formula	symmetry	method	remark	ΔE_mix vs. Pm-3n Nb3Al and Pm-3n Nb3In [meV per atom]
Nb6AlIn	Pm-3	DFT (PBE)	doubtful: the cell and its end members may not have kept one structure	2.256